Calculated properties

[LDA (VWN)] ReSTe (P63mc): density of states within about 0.2 eV of the Fermi level = 0.762 states/eV per atom
[GGA-PBEsol] W₂MoSi₆ (110) (C2/m, #12), 8.5 Å thick film: density of states within about 0.2 eV of the Fermi level = 0.383 states/eV per atom
[GGA-PBE] Ta₄N₅ (I4/m, #87): density of states within about 0.2 eV of the Fermi level = 0.176 states/eV per atom
[DFT-LDA] Fe₂ZrSi₂ (100) (I4/mmm, #139), 3.8 Å thick film (remark: doubtful): density of states within about 0.2 eV of the Fermi level = 1.293 states/eV per atom